Q: What does DFT (r2SCAN) give for Ga₄LuIn₃O₁₂ [R3] (remark: doubtful: it includes the strain energy of another functional's geometry)?
A: The energy of mixing ΔE_mix (reference states: GaLuO₃ and GaInO₃, both in space group R3) is 1.669 meV per atom.